With r2SCAN, we obtain for an In atom (neighbours O at 2.07, 2.09, 2.11, 2.12 and 2.19 Å; nearest metal Zn at 3.06 Å) in amorphous In-Ga-Zn-O (In:Ga:Zn = 5:1:6) (defect-free, quenched sample 3) (remark: not checked against measurements; a learned potential made the glass) an initial-state In 1s binding energy relative to the average for indium in the defect-free film of -0.42 eV.
With RPBE on rescaled r2SCAN geometries, we obtain for C in an interstitial position (Cᵢ) in cubic CoAl (No. 221) (most stable site, C next to 2 Co and 4 Al, C taken from diamond) (remark: not checked against measurements; run without spin, though r2SCAN would give the crystal moments) an energy of solution ΔE_sol (ZPE not included) of 3.30 eV.
Calculations on a substitutional C impurity at the Al site (CAl) in 2H-AlN (charge -1, atom: C with 3 N at 1.58 to 1.59 Å and 2 Al at 2.21 to 2.23 Å, part of the defect) with PBEsol ΔSCF on r2SCAN geometries (remark: such values missed their lab check) yield a C 1s BE shift referenced to the carbon-on-nitrogen defect with charge -1 of 5.22 eV.
Calculations on a surface O atom (bonded to Si, and to Hf of the adsorbate; 0.3 Å below the adsorbate-free surface's top heavy atom) beside the adsorbed product of the step O-HfCl3* + tBuOH → O-HfCl2(OtBu)* + HCl (earlier: HfCl4 binds at O-H and loses Cl as HCl) on α-cristobalite SiO2(101) with 4.9 single silanols per nm² (coverage 0.61 per nm²) with HSE06 ΔSCF on r2SCAN+rVV10 geometries (remark: its lab check passed, but had no case like this; the product may have lower forms) yield an O 1s binding energy (referenced to the vacuum level of the adsorbate-free surface, calibrated to one measured line) of 537.10 eV and an O 1s relative binding energy (substrate line set to zero) of -0.85 eV.